Computed values

With WC, we obtain for monoclinic NbP2 (space group C2/m) ((001) biaxial strain, ε = +3%) an E(ε) − E(0) of 25.19 meV/atom and an average of the two in-plane principal stresses (tension taken as positive) of 8.148 GPa.

Calculations on tetragonal Pd4MgSr2Sb3 (space group P-4m2) ((100) biaxial strain, ε = +3.6%) with r²SCAN (remark: doubtful) yield an E(ε) − E(0) of 25.11 meV/atom.

With r²SCAN, we obtain for CaAl2As2 (space group R-3m) (+1.8% shear strain between [1-100] and [11-20]) an E(ε) − E(0) of 1.224 meV/atom and a τ of 0.933 GPa.

With Vashishta (force field), we obtain for β-cristobalite SiO2 (space group I-42d) (+4.5% shear strain between [100] and [001]) an E(ε) − E(0) of 1.786 meV/atom and a τ of 0.886 GPa.

Calculations on orthorhombic NiTiSi (uniaxial [100] strain of -1%) with CHGNet 0.3.0 (machine-learned potential) yield an E(ε) − E(0) of 0.390 meV/atom and an applied uniaxial stress (σ > 0 for tension) of -0.904 GPa.

Calculations on antiperovskite Co4N (uniaxially strained by +2% along [001], zero transverse strain) with GGA-PBEsol yield an E(ε) − E(0) of 5.308 meV/atom and an applied uniaxial stress (σ > 0 for tension) of 8.376 GPa.

Calculations on orthorhombic PdMo (space group Pmma) ((100) biaxial strain, ε = +1.5%) with EAM (force field) yield an E(ε) − E(0) of 4.797 meV/atom and an average of the two in-plane principal stresses (tension taken as positive) of 3.036 GPa.

With GGA-PBEsol, we obtain for wolframite-type WMgO4 (space group P2/c) (uniaxial [100] strain of +1.5%) an E(ε) − E(0) of 1.083 meV/atom and an applied uniaxial stress (σ > 0 for tension) of 2.334 GPa.

Calculations on orthorhombic CuAg2Li3 (space group Amm2) ((001) biaxial strain, ε = -1%) with MACE-MPA-0 (machine-learned potential) yield an E(ε) − E(0) of 0.671 meV/atom and an average of the two in-plane principal stresses (tension taken as positive) of -0.691 GPa.

With GGA-PBEsol, we obtain for rhombohedral perovskite AlBiO3 ((10-10) biaxial strain, ε = -1%) an E(ε) − E(0) of 2.070 meV/atom and an average of the two in-plane principal stresses (tension taken as positive) of -2.716 GPa.

With MACE-MPA-0 (machine-learned potential), we obtain for monoclinic Sn4CuAg4Au (space group Pm) ((001) biaxial strain, ε = -2%) an E(ε) − E(0) of 2.282 meV/atom and an average of the two in-plane principal stresses (tension taken as positive) of -0.716 GPa.

Calculations on CsKCu2C4 (space group P4/mmm) (+1.5% biaxial strain in the (001) plane) with r²SCAN yield an E(ε) − E(0) of 1.268 meV/atom and an average of the two in-plane principal stresses (tension taken as positive) of 0.575 GPa.

With GGA-PBEsol, we obtain for tetragonal PtCo6Rh (space group P4/mmm) ((100) biaxial strain, ε = -4.5%) (remark: doubtful) an E(ε) − E(0) of 51.82 meV/atom.

Calculations on orthorhombic Sn2Ge3Se5 (space group Immm) ((001) biaxial strain, ε = +3%) with PET-MAD-S 1.6 (machine-learned potential) yield an E(ε) − E(0) of 13.21 meV/atom and an average of the two in-plane principal stresses (tension taken as positive) of 2.849 GPa.

Calculations on trigonal Pb4Ni3Pt2 (space group P3m1) ((0001) biaxial strain, ε = -1.5%) with SevenNet-0 (machine-learned potential) yield an E(ε) − E(0) of 4.052 meV/atom and an average of the two in-plane principal stresses (tension taken as positive) of -2.200 GPa.

With PET-OMAD-S (machine-learned potential), we obtain for Ta2Cr3C2N3 (space group P3m1) (-1.5% biaxial strain in the (0001) plane) an E(ε) − E(0) of 9.265 meV/atom and an average of the two in-plane principal stresses (tension taken as positive) of -11.01 GPa.

With PET-OMat-S (machine-learned potential), we obtain for monoclinic Ni10Pd4CoFe (space group C2/m) (uniaxial [010] strain of -1%) an E(ε) − E(0) of 0.705 meV/atom and an applied uniaxial stress (σ > 0 for tension) of -1.834 GPa.

With MACE-MPA-0 (machine-learned potential), we obtain for monoclinic TiZrThO6 (space group Cm) (uniaxial [100] strain of -0.8%) an E(ε) − E(0) of 0.414 meV/atom and an applied uniaxial stress (σ > 0 for tension) of -1.126 GPa.

With PET-OMat-S (machine-learned potential), we obtain for Na3GaI4 (space group I4/mmm) (+3% uniaxial strain along [110], other dimensions held) an E(ε) − E(0) of 2.393 meV/atom and an applied uniaxial stress (σ > 0 for tension) of 0.690 GPa.

With r²SCAN, we obtain for monoclinic Bi2Ba2O7 (space group C2/m) (under biaxial strain of -3.6% in the (010) plane, other dimensions fixed) an E(ε) − E(0) of 24.63 meV/atom and an average of the two in-plane principal stresses (tension taken as positive) of -5.099 GPa.

With Tersoff (force field), we obtain for hexagonal-diamond Ge (space group P6_3/mmc) ((11-20) biaxial strain, ε = +4.5%) an E(ε) − E(0) of 45.10 meV/atom and an average of the two in-plane principal stresses (tension taken as positive) of 6.534 GPa.

Calculations on hexagonal Sc3O (space group P6_322) ((0001) biaxial strain, ε = +1.5%) with PET-OMAD-S (machine-learned potential) yield an E(ε) − E(0) of 4.148 meV/atom and an average of the two in-plane principal stresses (tension taken as positive) of 2.544 GPa.

With GGA-PBEsol, we obtain for tetragonal NiPd3PtFe5 (space group P4mm) (under biaxial strain of -1.5% in the (100) plane, other dimensions fixed) (remark: doubtful) an E(ε) − E(0) of 9.489 meV/atom.

With MACE-MPA-0 (machine-learned potential), we obtain for rhombohedral La2MgGeO6 (space group R-3) ((0001) biaxial strain, ε = -1%) an E(ε) − E(0) of 2.414 meV/atom and an average of the two in-plane principal stresses (tension taken as positive) of -3.261 GPa.